* Zr(NEtMe)4 adsorbed on hydroxylated rutile SnO2(110), with 4.7 terminal OH and 4.7 bridging OH per nm², coverage 0.58 per nm², intact: r²SCAN+rVV10 (remark: the gap nearly closes, so it's sensitive to the cell and method; at best metastable, as a reacted form is lower in r2SCAN+rVV10) non-local van der Waals contribution to the adsorption energy -0.87 eV